Crystal  Space group  Case  Theory  Result
SrCaO₂  No. 166  uniaxially strained by +2.4% along [0001], zero transverse strain  LDA  energy relative to the unstrained cell 5.588 meV/atom; uniaxial stress, positive in tension 5.060 GPa
CuI  -  2D sheet  GFN1-xTB (tight binding)  calculated band gap 5.26 eV